{"formula": "Mo_2 on H-terminated Si(100)-(2×1), one H per dimer atom", "case": "lowest-energy structure found, surface reactions included", "xc": "HSE06+D3(BJ)//r²SCAN+rVV10", "remark": "the same calculation in r2SCAN+rVV10 missed its lab check; an atom lies within the surface; it reacts with the surface, and a lower structure may well be missing; the program warned about an electronic state", "cluster binding energy per atom vs. separated adatoms on the surface (positive = bound) [eV]": 0.26}
{"formula": "Mn_6 cluster adsorbed on the α-cristobalite SiO2(101) surface at a coverage of 4.9 single silanols/nm²", "case": "lowest-energy structure found, unreacted with the surface", "xc": "HSE06+D3(BJ)//r²SCAN+rVV10", "remark": "the same calculation in r2SCAN+rVV10 missed its lab check; may include a change of the surface itself; a much lower form may have been missed; rests on an intact structure that is metastable against reacting with the surface; the program warned about an electronic state; its magnetic state differs between methods", "cluster binding energy per atom vs. separated adatoms on the surface (positive = bound) [eV]": 0.59}
{"formula": "Cu_3 on NH-terminated TiN(111), NH filling every site of the next N layer", "case": "lowest-energy structure found, unreacted with the surface", "xc": "DFT-PBEsol", "remark": "the same calculation in r2SCAN+rVV10 missed its lab check; an idealized termination", "cluster binding energy per atom vs. separated adatoms on the surface (positive = bound) [eV]": 0.13, "energy cost of splitting off one atom as an isolated adatom [eV]": 0.33, "energy per atom relative to the bulk metal [eV]": 1.58, "cluster binding energy per atom with respect to atoms in vacuum (> 0 if bound) [eV]": 2.50}